1. BiScS3 in R3c: HSE06 calculated least direct gap 2.43 eV
2. Cs₂Ti₅O₁₁ (cesium titanium oxide) in C2/m: r²SCANh calculated least direct gap 4.24 eV, calculated band gap with spin-orbit coupling 4.23 eV, density 4.23 g/cm³, energy above competing phases -3 meV/atom
3. Sc₂GeI₂ in R-3m: HSE06 calculated least direct gap 1.18 eV
4. Mg₂NCl in R-3m: HSE06 calculated least direct gap 3.65 eV
5. Ba₃GaSbO₇ in I4mm: HSE06 calculated least direct gap 3.28 eV, density 6.61 g/cm³, energy above competing phases 50 meV/atom
6. Gd3CuO6 in P-1: r²SCANh calculated least direct gap 2.20 eV, calculated band gap with spin-orbit coupling 1.87 eV, density 7.88 g/cm³, energy above competing phases 24 meV/atom
7. Zn₃InAlO₆ (zinc indium aluminum oxide) in R3m: HSE06 calculated least direct gap 3.11 eV, calculated band gap with spin-orbit coupling 3.10 eV
8. Y₃VO₆ (yttrium vanadium oxide) in Cmc2₁: HSE06 calculated least direct gap 3.08 eV
9. pyrochlore Tb₂Sn₂O₇: r²SCANh (remark: 4f levels left out) calculated least direct gap 4.53 eV
10. Mn₃WO₆ (manganese tungsten oxide) in R-3: r²SCAN+U+rVV10 calculated least direct gap 2.11 eV
11. Sr₃CaO₄ (strontium calcium oxide) in I4/mmm: HSE06 calculated least direct gap 4.88 eV
12. HfOS in P2₁3: HSE06 calculated least direct gap 4.78 eV
13. LaMoO₄ (lanthanum molybdenum oxide) in C2/c: r²SCANh calculated least direct gap 1.08 eV, density 6.05 g/cm³, energy above competing phases 11 meV/atom
14. LiNO₃ in R-3c: HSE06 calculated least direct gap 5.58 eV
15. Gd₂W₂O₉ (gadolinium tungsten oxide) in P2₁/c: HSE06 calculated least direct gap 4.74 eV, calculated band gap with spin-orbit coupling 4.70 eV
16. ZnAlAsSe in R3m: HSE06 calculated least direct gap 2.42 eV, calculated band gap with spin-orbit coupling 2.31 eV